(201)-oriented Ni$_2$SnP surface in Pnma, Sn termination above Ni by r²SCAN → E$_{surf}$ 1.24 J/m²
(101)-oriented Zn$_2$OSe surface in I$\bar{4}$2d, a half-occupied layer of Zn termination above Se by r²SCAN → E$_{surf}$ 0.66 J/m²
(100)-oriented UAu$_2$Al surface in Pnma, U termination above Al by r²SCAN → E$_{surf}$ 1.29 J/m²
(10$\bar{1}$0)-oriented Hf$_2$(CN$_2$)N$_2$ surface in P$\bar{3}$m1, a half-occupied layer of CN$_2$ termination above HfN by r²SCAN → E$_{surf}$ 1.44 J/m²
(111)-oriented CsCl-type IrAl surface, a half-occupied layer of Ir termination above Al by r²SCAN → E$_{surf}$ 2.46 J/m²
(101)-oriented La$_2$BiN surface in P4/nmm, Bi termination above La by r2SCAN+rVV10 → E$_{surf}$ 1.17 J/m²
(100)-oriented C$_8$H$_{10}$Cl$_2$MnN$_4$O$_2$ surface in C2/c, H termination above C by r2SCAN+rVV10 → E$_{surf}$ 0.15 J/m²
Ga2SnTe in I-42d, (110) surface, ending in Ga2SnTe over Ga2SnTe by r2SCAN+rVV10 → E$_{surf}$ 0.61 J/m²
(001)-oriented Lu$_2$TiO$_5$ surface in Pnma, O termination above Lu by r²SCAN → E$_{surf}$ 1.42 J/m²
(100)-oriented Hf$_2$Ga surface in I4/mcm, Hf termination above Ga by r²SCAN → E$_{surf}$ 2.28 J/m²
(021)-oriented LaYTe$_3$ surface in Cmcm, a half-occupied layer of Y termination above Te by r2SCAN+rVV10 → E$_{surf}$ 0.63 J/m²
(10$\bar{1}$4)-oriented TlYTe$_2$ surface in R$\bar{3}$m, Te termination above TlY by r2SCAN+rVV10 → E$_{surf}$ 0.42 J/m²
(114)-oriented ordered Ba$_{0.0625}$Sr$_{0.9375}$ surface in P4/mmm, BaSr$_{15}$ termination above BaSr$_{15}$ by r²SCAN → E$_{surf}$ 0.32 J/m²
(110)-oriented beta-NbH surface, a half-occupied layer of NbH$_2$ termination above Nb by r²SCAN → E$_{surf}$ 2.25 J/m²
(100)-oriented ordered CuIn$_{0.5}$Al$_{0.5}$S$_2$ surface in I$\bar{4}$2m, 2 S termination above Cu$_2$InAl by r²SCAN → E$_{surf}$ 0.96 J/m²
(010)-oriented Na$_3$YBr$_6$ surface in P2$_1$/c, a half-occupied layer of Br termination above a half-occupied layer of Br, Na, Br, NaY, Br, Na, 2 Br, 2 Br and Na by r2SCAN+rVV10 → E$_{surf}$ 0.27 J/m²